- Ga3AsSb2 (space group #156), Se_Sb center (site 2 of 2), 1 out of 8: DFT (r2SCAN) (remark: doubtful: it includes the strain energy of another functional's geometry) energy of substitution -0.02 eV
- LaAl2Ge2 (space group P-3m1), Lu substituting for La, 1 in 6: rev-vdW-DF2 energy of substitution 0.87 eV
- Ti3Ta3C4Si2 (space group #156), vanadium incorporated on the tantalum sublattice (site 3 of 3), 1 out of 12: DFT (PBE) energy of substitution 0.60 eV
- LaCuGa3 (space group I4mm), Co substituting for Cu, 1 in 5: PET-OMat-S (machine-learned potential) energy of substitution 0.14 eV
- Li3CaMnN3 (space group R-3), Cu substituting for Ca, 1 in 4: DFT (PBE) energy of substitution 3.45 eV
- CuInS2 (space group #194), Ge_In center, 1 out of 8: DFT (PBEsol) energy of substitution 1.19 eV
- Ir3Ge7-type Mo3Sb7, As_Sb center (7-fold site), 1 out of 28: DFT (PBE) energy of substitution -0.11 eV
- TaMoS2Se2 (space group P-6m2), Fe substituting for Mo, under -3% of biaxial strain in the (0001) plane (on the ordered crystal's own axes), 1 in 4: DFT (LDA) (remark: doubtful: it includes the strain energy of another functional's geometry) energy of substitution 2.80 eV
- Cu3VSe4 (space group #215), Cl_Se center, 1 out of 16: DFT (PBEsol) energy of substitution 0.58 eV
- SnSi5C6 (space group #156), P_C center (site 6 of 6), 1 out of 24: PET-OMAD-S (machine-learned potential) energy of substitution 1.08 eV
- ordered Mg0.6Zn0.4O (space group #166), P_O center (site 3 of 3), 1 out of 20: DFT (PBEsol) energy of substitution 7.10 eV
- ordered In0.25Ga0.25Al0.5N (space group #111), Sn_Ga center, +1% biaxial strain in the (001) plane, 1/4 doping: PET-OMat-S (machine-learned potential) energy of substitution 1.75 eV
- Hf2ZrTiSi8 (space group Pm), Ga substituting for Si (site 6 of 8), 1 in 16: MACE-MPA-0 (machine-learned potential) energy of substitution 0.28 eV
- Ti4C3 (space group #166), N_C center (6-fold site), 1 out of 12: DFT (PBE) energy of substitution -1.28 eV
- ordered Sn0.5Ge0.5O2 (space group #65), Hf_Ge center, 1 out of 4: DFT (PBEsol) (remark: doubtful) energy of substitution -5.06 eV
- ordered Ge1.5Si1.5N4 (space group #146), S_N center (next to 2 Ge and 1 Si), 1 out of 16: DFT (PBEsol) (remark: doubtful: it includes the strain energy of another functional's geometry) energy of substitution 3.91 eV